* S4SnSr2 [Ama2, no. 40]: r2SCAN meta-GGA r2SCAN-BTE phonon thermal conductivity at 300 K, maximised over all directions 0.59 W m-1 K-1
* sphalerite-type CdSe: r²SCAN+rVV10 r2SCAN-BTE phonon thermal conductivity at 300 K, maximised over all directions 7.13 W m-1 K-1
* F7LuPt [P21/c, no. 14]: r2SCAN meta-GGA r2SCAN-BTE phonon thermal conductivity at 300 K, maximised over all directions 2.49 W m-1 K-1
* HfO4Sn [Cmmm, no. 65]: r2SCAN meta-GGA r2SCAN-BTE phonon thermal conductivity at 300 K, maximised over all directions 46.77 W m-1 K-1
* AgAlSe4Si [I-4, no. 82]: r²SCAN+rVV10 r2SCAN-BTE phonon thermal conductivity at 300 K, maximised over all directions 1.92 W m-1 K-1
* Be3CdSe4 [R3m, no. 160]: r2SCAN meta-GGA r2SCAN-BTE phonon thermal conductivity at 300 K, maximised over all directions 13.58 W m-1 K-1, r2SCAN isotope effect P = (κ_pure − κ_nat)/κ_nat on the lattice thermal conductivity at 300 K 9.8 %
* Mg3TeO6 [R-3]: r2SCAN meta-GGA r2SCAN-BTE phonon thermal conductivity at 300 K, maximised over all directions 8.41 W m-1 K-1
* GaSSc2 [Cmcm, no. 63], temperature: 300, grain: 1: r²SCAN+rVV10 (remark: without scattering by electrons; metallic, and in good metals electrons carry most of the heat; the lattice part leaves out scattering by electrons, so may be too high) r2SCAN-BTE phonon thermal conductivity at 300 K, maximised over all directions 15.63 W m-1 K-1, isotopically pure average lattice thermal conductivity at 300 K (r2SCAN, BTE) 12.69 W m-1 K-1, κ_lat along the a axis at 300 K from the phonon Boltzmann equation in r2SCAN 13.64 W m-1 K-1, κ_lat,b (300 K, BTE, r2SCAN) 8.22 W m-1 K-1, κ_L along c at 300 K (r2SCAN-BTE) 15.63 W m-1 K-1
* N3ScY2 [P-3m1, no. 164]: r2SCAN meta-GGA r2SCAN-BTE phonon thermal conductivity at 300 K, maximised over all directions 12.10 W m-1 K-1
* BeMgS2 [I-42d, no. 122]: r2SCAN meta-GGA r2SCAN-BTE phonon thermal conductivity at 300 K, maximised over all directions 25.51 W m-1 K-1
* Pt2Se3Tl [P-3m1, no. 164]: r2SCAN meta-GGA r2SCAN-BTE phonon thermal conductivity at 300 K, maximised over all directions 3.94 W m-1 K-1
* B3 MgTe: r2SCAN meta-GGA r2SCAN-BTE phonon thermal conductivity at 300 K, maximised over all directions 18.13 W m-1 K-1
* SrTiTeO6 [P312]: r2SCAN meta-GGA r2SCAN-BTE phonon thermal conductivity at 300 K, maximised over all directions 6.93 W m-1 K-1, r2SCAN isotope effect P = (κ_pure − κ_nat)/κ_nat on the lattice thermal conductivity at 300 K 0.72 %
* CdZn3Se4 [P-43m]: r2SCAN meta-GGA r2SCAN-BTE phonon thermal conductivity at 300 K, maximised over all directions 8.30 W m-1 K-1, r2SCAN isotope effect P = (κ_pure − κ_nat)/κ_nat on the lattice thermal conductivity at 300 K 2.7 %
* CaLaMgO6Ta [Pc, no. 7]: r2SCAN meta-GGA r2SCAN-BTE phonon thermal conductivity at 300 K, maximised over all directions 3.69 W m-1 K-1
* AlCu2InO4 [P-3m1, no. 164]: r2SCAN meta-GGA r2SCAN-BTE phonon thermal conductivity at 300 K, maximised over all directions 21.32 W m-1 K-1, r2SCAN isotope effect P = (κ_pure − κ_nat)/κ_nat on the lattice thermal conductivity at 300 K 1.4 %